First-principles data

Compound	Case	Theory	Remark	ΔE$_{uptake}$ of the ligand [eV]
five-coordinate site of α-AlF$_{3}$(01$\bar{1}$2)	reaction Al* + F* + HCl(g) → AlCl* + HF(g) at a top Al atom (originally bonded to 5 F), 1.92 nm² surface cell	rev-vdW-DF2//r²SCAN+rVV10	not checked against measurements; a state may be metastable	0.97
fluorinated α-Al$_{2}$O$_{3}$(0001) with 10.2 F/nm²	reaction Al(C2H5)* + F* + Zn(C2H5)2(g) → Al(C2H5)2* + ZnF(C2H5)(g) at a top Al atom (originally bonded to 3 F and 3 O), with surface reconstruction, 1.37 nm² surface cell	rev-vdW-DF2//r²SCAN+rVV10	not checked against measurements; a state may be metastable; the starting site has a lower form; the surface has many rebuilt forms, and lower ones may exist	1.67